Computed values

crystal; symmetry; system; functional; result
Na2LiAlF6 (sodium lithium aluminum fluoride); No. 33; -; r2SCAN; high-frequency relative permittivity 1.84
intermetallic BaCaCd; No. 107; wavelength: 532, thickness: 10; PBEsol; "C* (CIE L*C*h) 6; solar absorptivity of a planar surface 36 %; visible light transmittance of a film 10 nm thick 45 %; bandwidth of hyperbolic dispersion 0.00 eV; reflectance contrast between polarisations at 532 nm 4 points"